Calculated properties

DFT-HSE06 gives In on Hf's site near the interface of amorphous HfO2 on amorphous InGaZn4O7 (6.0 Å into the amorphous HfO2 from interface 2, at a site bonded to 6 O) (remark: one site in one model; a metastable level; this method missed its lab check) a thermodynamic transition level ε(0/-1) relative to the valence band maximum of amorphous InGaZn₄O₇ of 1.28 eV, an E_CBM(a-InGaZn₄O₇) − ε(0/-1) of 1.20 eV, a thermodynamic transition level ε(0/-1) relative to the valence band maximum of amorphous HfO₂ of 1.12 eV and an E_CBM(a-HfO₂) − ε(0/-1) of 4.43 eV. TASK predicts that an O vacancy with 2 N in place of 2 O beside it near the interface of amorphous Al2O3 on amorphous InGaZn4O7 (0.1 Å into the amorphous Al2O3 from interface 1) (remark: one site in one model; a metastable level in HSE06; the glass itself may hold the carrier; the defect moves or rebonds away from this site; includes a wider rearrangement of the stack; the same calculation in HSE06 missed its lab check) has a thermodynamic transition level ε(+1/0) relative to the valence band maximum of amorphous InGaZn₄O₇ of 0.65 eV.